Compound & Symmetry & Case & Theory & Calculated E_gap [eV] \\
\hline
GaTi2VO8 & Cmce & - & HSE06 & 2.43 \\
Ba3Sr2Sn4O13 & Cmcm & - & HSE06 & 3.05 \\
Pb2MgNb2O10 & P21 & start: r²SCAN & GW (G0W0@r2SCAN) & 1.82 \\
Mg11InSe4S8 & P1 & - & r2SCANh & 1.54 \\
BaCdO2 & P3121 & - & HSE06 & 2.98 \\
OsC3O3Cl2 & P31 & start: r²SCAN & GW (G0W0@r2SCAN) & 6.30 \\
LaPd2Sn & P2/m & - & r²SCAN & 0.00 \\
Cu4Be & I4/mmm & - & r²SCAN & 0.00 \\